Simulation summary

Formula & Space group & Method & Result \\
\hline
Sr$_{2}$Pt$_{8}$Sb$_{5}$P$_{7}$ & P1 & DFT (r2SCAN) & avg. distance from P to its 4 NNs 2.443 Å \\
InGa$_{4}$P$_{2}$N$_{2}$Sb & Cm & DFT (r2SCAN) & avg. distance from P to its 4 NNs 2.387 Å; avg. distance from N to its 4 NNs 2.095 Å \\
La$_{2}$Cu$_{4}$GeSbP$_{2}$ & I2$_{1}$2$_{1}$2$_{1}$ & DFT (r2SCAN) & avg. distance from P to its 4 NNs 2.414 Å \\
InGa$_{4}$P$_{4}$Sb & Cm & DFT (r2SCAN) & avg. distance from P to its 4 NNs 2.425 Å \\
In$_{5}$As$_{2}$P$_{2}$Sb & P1 & DFT (r2SCAN) & avg. distance from P to its 4 NNs 2.574 Å \\
Cs2Ru4As3P & Amm2 & DFT (r2SCAN) & avg. distance from P to its 4 NNs 2.274 Å \\
GaAl$_{3}$P$_{2}$Sb$_{2}$ & Cm & hybrid DFT (HSE06) & avg. distance from P to its 4 NNs 2.443 Å \\
Cu$_{2}$SbPS$_{6}$ & Cm & hybrid DFT (HSE06) & avg. distance from P to its 4 NNs 2.057 Å; avg. distance from Sb to its 4 NNs 2.363 Å \\
Zn$_{2}$Sn$_{2}$As$_{2}$PSb & P1 & DFT (r2SCAN) & avg. distance from P to its 4 NNs 2.455 Å \\
In$_{6}$Ga$_{4}$As$_{3}$P$_{3}$Sb$_{4}$ & C222 & DFT (r2SCAN) & avg. distance from P to its 4 NNs 2.529 Å \\
In$_{5}$AlAs$_{4}$P$_{2}$ & P1 & hybrid DFT (HSE06) & avg. distance from P to its 4 NNs 2.541 Å \\
Sr$_{2}$Pt$_{8}$SbP$_{11}$ & P1 & DFT (r2SCAN) & avg. distance from P to its 4 NNs 2.374 Å \\
Zn$_{2}$Ge$_{2}$Sb$_{3}$P & C2 & DFT (r2SCAN) & avg. distance from P to its 4 NNs 2.372 Å; avg. distance from Sb to its 4 NNs 2.640 Å \\
Be2Si2AsP3 & C2 & hybrid DFT (HSE06) & avg. distance from P to its 4 NNs 2.215 Å; avg. distance from As to its 4 NNs 2.288 Å \\
Al$_{4}$PAsBiSb & Pm & DFT (r2SCAN) & avg. distance from P to its 4 NNs 2.470 Å \\
Zn$_{4}$Sn$_{4}$AsP$_{5}$Sb$_{2}$ & P1 & DFT (r2SCAN) & avg. distance from P to its 4 NNs 2.469 Å \\
InGa$_{4}$P$_{3}$NSb & Cm & DFT (r2SCAN) & avg. distance from P to its 4 NNs 2.405 Å; avg. distance from N to its 4 NNs 2.126 Å \\
Ga8Al2N4As3P3 & Pm & DFT (r2SCAN) & avg. distance from P to its 4 NNs 2.303 Å; avg. distance from As to its 4 NNs 2.360 Å \\
Hg$_{2}$SnGeAs$_{3}$P & P1 & DFT (r2SCAN) & avg. distance from P to its 4 NNs 2.501 Å \\
In$_{6}$NP$_{3}$As$_{2}$ & Cm & DFT (r2SCAN) & avg. distance from P to its 4 NNs 2.566 Å \\
In$_{6}$Ga$_{2}$As$_{4}$SbP$_{3}$ & Fmm2 & DFT (r2SCAN) & avg. distance from P to its 4 NNs 2.543 Å \\